Calculated properties

Crystal; System; Functional; Remark; ZPE correction to the energy of the unreacted molecule next to the bond (relative to the free gas and bare glass) [eV]; ZPE(TS) − ZPE(free gas) − ZPE(empty glass) [eV]; Zero-point vibrational energy correction to ΔE_rxn (from the separated molecule and glass, by-product taken out to the gas phase) [eV]
porous OSG (SiCOH) with CH3/Si = 2/3 (Si27C18O45H54 cell); reaction Si-CH3 + NH3 → Si-NH2 + CH4 of one molecule with one Si-CH3 bond, one bond chosen as representative, 1.83 Å long, coordination 3 O + 1 C at the attacked Si and 3 H + 1 Si at the leaving C, angles to the bond at that C 110°, 110°, 112°; r2SCAN+rVV10; the glass is a bond-switching model; 0.05; -0.06; 0.00